Simulation summary

GaHg<sub>2</sub>AgS<sub>4</sub> (I-42m, No. 121), biaxially strained by +1% in the (001) plane by HISS+SOC -> min. optical phonon freq. at Γ (imag. as negative) 32.50 1/cm
PtNiF<sub>6</sub> (R-3, No. 148), biaxially strained by +0.75% in the (10-10) plane by PBEsol+U -> largest atomic spin magnetic moment 1.795 Bohr magnetons
Ga<sub>2</sub>Zn<sub>2</sub>O<sub>5</sub> (R3m, No. 160) by r2SCAN -> lattice parameter a 3.176 Å, cell parameter along the c axis 33.64 Å, calculated density 5.936 g/cm^3, ⟨d<sub>NN</sub>⟩ 1.944 Å
Al<sub>2</sub>MoW (Pmmm, No. 47) by optPBE-vdW -> volume 15.6 Å³ per atom
Zn<sub>5</sub>Cd<sub>2</sub>Te<sub>7</sub> (R3m, No. 160) by PET-MAD-S 1.6 (machine-learned potential) -> ΔH<sub>f</sub> -0.57 eV per atom
ZnCd<sub>2</sub>MgTe<sub>4</sub> (R3m, No. 160) by SG4 (remark: doubtful: it includes the strain energy of another functional's geometry) -> ΔH<sub>f</sub> -0.42 eV per atom
Mg<sub>3</sub>Sc<sub>2</sub>La (P4/mmm, No. 123) by PET-OMat-S (machine-learned potential) (remark: doubtful: it relaxed to a cell whose proportions differ from the given one's by over 8%) -> single-crystal elastic constant C44 39.36 GPa, ν (Hill average) 0.315, longitudinal acoustic velocity (polycrystalline average) 4.444 km/s, aggregate shear-wave velocity V<sub>S</sub> 2.309 km/s, elastic Debye temperature θ<sub>D</sub> 260.4 K
Zn<sub>3</sub>Ag (I4/mmm, No. 139) by HSE06 -> volume 15.4 Å³ per atom